crystal & space group & case & method & remark & ΔHf (EF = E_VBM + Eg/2) [eV] \\
\hline
SrSeO3 & P21/m & F substitutional on O (FO), 2e position (0.83, 0.25, 0.89), grown under conditions most conducive to this defect & r²SCAN with HSE06 band edges & - & 1.57 \\
BiSnBS4 & P21 & Bi-on-Sn antisite (BiSn), under the most favorable growth conditions for the defect & r²SCAN+rVV10 with HSE06 band edges & further charges may be stable & 0.34 \\
Bi3TaO7 & P-1 & Sn substitutional on Bi (SnBi), 2i site, fractional coordinates 0.27, 0.54, 0.87, growth regime where this defect forms most readily & r²SCAN with HSE06 band edges & - & 1.43 \\
β-NaGaO2 & - & Si substitutional on Ga (SiGa), under the most favorable growth conditions for the defect & r²SCAN with HSE06 band edges & - & -1.20 \\
gamma-Y2Si2O7 & P21/c & Y monovacancy (VY), under the most favorable growth conditions for the defect & r²SCAN with HSE06 band edges & - & 2.42 \\
LaBi3Se6 & P21/m & Se vacancy, site 2e at 0.57 0.25 0.4, in the growth that favours it most & r²SCAN+rVV10 with HSE06 band edges & further charges may be stable & 1.26 \\
Sc2(CN2)3 & R-3c & N interstitial (N_i), at the chemical potentials of the host's decomposition phases & r²SCAN with HSE06 band edges & - & 3.32 \\
Cu2HgSiSe2S2 & Fmm2 & S monovacancy (VS), under the most favorable growth conditions for the defect & r²SCAN with HSE06 band edges & - & 1.08 \\
Cu2InGaO4 & P-3m1 & Cu vacancy, in the growth that favours it most & r²SCAN with HSE06 band edges & - & 1.05 \\
CdGa4As4Se & R3m & Ga monovacancy (VGa), 3a site (0, 0, 0.2), most favorable growth conditions for the defect & r²SCAN with HSE06 band edges & further charges may be stable & 2.60 \\
2H-MoSeS & P63mc & N substitutional on S (NS), under the most favorable growth conditions for the defect & r²SCAN+rVV10 with HSE06 band edges & - & 1.29 \\
HfI4 & C2/c & H interstitial defect (H_i), under the most favorable growth conditions for the defect & r²SCAN+rVV10 with HSE06 band edges & - & 1.79 \\
Tl3BS3 & P21/m & S on Tl's site, site 4f at 0.28 0.55 0.67, in the growth that favours it most & r²SCAN with HSE06 band edges & further charges may be stable & 1.09 \\
LiGeSe2 & P-1 & As substitutional on Se (AsSe), 2i site, fractional coordinates 0.29, 0.78, 0.4, growth regime where this defect forms most readily & r²SCAN with HSE06 band edges & further charges may be stable & 0.86 \\
orthorhombic ZnSiN2 & - & Zn monovacancy (VZn), under the most favorable growth conditions for the defect & r²SCAN with HSE06 band edges & further charges may be stable & 3.17 \\
Ca5Si2N6 & C2/m & N vacancy, site 4i at 0.36 0 0.07, in the growth that favours it most & r²SCAN with HSE06 band edges & further charges may be stable & 0.68 \\